DFT results

1. LuCu5S4 (No. 15): r2SCAN, on the structure from r2SCAN high-frequency dielectric constant calculated with r2SCAN 9.23
2. K4Na5Li3Bi4 (No. 215): PBE heat of formation -0.40 eV per atom
3. Cr5O8 (No. 2): r2SCAN spontaneous magnetization 0.00 T, ferromagnetic stabilization energy relative to the lowest competing magnetic order -23.8 meV per magnetic atom
4. SrRu2P2 (No. 139): r2SCAN V/N 18.4 A^3/atom
5. CaSbS2Br (No. 12): rev-vdW-DF2 heat of formation -1.24 eV per atom
6. AsI3 (No. 14): r2SCAN+D4 calculated min. direct gap 2.27 eV
7. HfTaC (R-3m): rev-vdW-DF2 total magnetic moment per atom 0.00 μ_B/atom
8. PbAl2Sb2O7 (R32): r2SCAN calculated E_gap 3.22 eV
9. cotunnite-type BaF2: r2SCAN ρ_calc 5.43 g cm⁻³, E_compound − E_competing phases 20 meV/atom, cohesive energy of the solid 5.43 eV per atom; vs measured: density = 5.409 g/cm³ (orthorhombic); BaF2 (Fm-3m): cohesive energy = 5.297 eV per atom
10. Cu2IrO3 (No. 12): r2SCAN heat of formation -0.64 eV per atom
11. O3-type NaCrO2: r2SCAN+rVV10 G-modulus 94 GPa, Young's modulus E 230 GPa
12. SrHgSn (No. 186): PBEsol total magnetic moment per atom 0.00 μ_B/atom
13. Y2H5Cl (R3m): r2SCAN+D4 ρ_calc 3.73 g cm⁻³
14. NaZn4Bi3 (No. 166): PBE ρ_calc 6.86 g cm⁻³, E_compound − E_competing phases 103 meV/atom, cohesive energy of the solid 1.62 eV per atom, density of states at the Fermi energy 0.19 per eV per atom
15. Cs2InBr5 (No. 63): r2SCAN+rVV10 heat of formation -1.58 eV per atom
16. Ce3Ni2Si8 (No. 65): PBE ρ_calc 5.65 g cm⁻³, E_compound − E_competing phases 42 meV/atom, cohesive energy of the solid 5.16 eV per atom, density of states at the Fermi energy 1.25 per eV per atom